Calculated properties

* Σ21 (111) twist grain boundary in diamond-cubic C: DFT (r2SCAN) d_min(C-C) 1.44 angstrom
* Σ9 (111)/(-1-15)[1-10] asymmetric tilt grain boundary in rock-salt TiC: DFT (r2SCAN) closest C-C approach 1.39 angstrom, nearest-neighbour C–Ti spacing (minimum) 1.98 angstrom, closest Ti-Ti approach 2.82 angstrom
* Ti₈C₅ (R-3m): rev-vdW-DF2 nearest-neighbour C-C distance 3.032 angstrom, nearest C–Ti separation 2.099 angstrom, nearest-neighbour Ti-Ti distance 2.895 angstrom
* gaseous BH2OCH(CH2N(CH3)2)(CH3): PBE0-D3(BJ) shortest C–C bond 1.510 angstrom, longest carbon-carbon bond length 1.55 angstrom, nearest-neighbour C–N distance 1.460 angstrom, longest bonded C-N distance 1.49 angstrom
* (0001) twin boundary in WC-type WC: DFT (r2SCAN) closest C-C approach 2.79 angstrom, nearest-neighbour C–W spacing (minimum) 2.17 angstrom, closest W-W approach 2.82 angstrom
* trigonal V₆C₅: rev-vdW-DF2 nearest-neighbour C-C distance 2.884 angstrom, nearest C–V separation 1.917 angstrom, nearest-neighbour V-V distance 2.808 angstrom
* the Σ19 (331)[1-10] symmetric tilt grain boundary in rock-salt TaC: DFT (r2SCAN) closest C-C approach 1.47 angstrom, nearest-neighbour C–Ta spacing (minimum) 2.12 angstrom, closest Ta-Ta approach 2.95 angstrom